DFT results

optB88-vdW//r2SCAN+rVV10 gives the reaction O-H* + MoO2Cl2 → O-MoO2Cl* + HCl at a full inhibitor layer of hexamethyldisilazane (bound by SiMe3(NHSiMe3) + H* → SiC3H9* + SiC3H11N; 2.8 per nm²), less one molecule per cell, on amorphous SiO2 surface with an OH density of 4.1 nm⁻² (1.45 nm² cell) (remark: not checked against measurements; one patch of a glass that a learned potential made; the slab has a lower form) a transition-state energy (relative to the separated reactants) of 0.14 eV, an activation barrier (from the adsorbed state) of 0.82 eV, a reaction energy (from the separated reactants to the adsorbed products) of -0.40 eV and a reaction energy (from the separated reactants to the separated products) of 0.04 eV.

rev-vdW-DF2//r2SCAN+rVV10 predicts that the reaction [C4H9S]* + SiH3(NiPr2) → NiPr2* + [C4H9S]SiH3 (SiH3(NiPr2) = (diisopropylamino)silane) at a full inhibitor layer of butanethiol (bound by BuSH → C4H9S* + ½ H2; 5.7 per nm²) on bare Ru(0001) surface (1.57 nm² cell) (remark: not checked against measurements; from a constrained structure, not a true saddle) has a transition-state energy (relative to the separated reactants) of 6.35 eV and an activation barrier (from the adsorbed state) of 6.68 eV.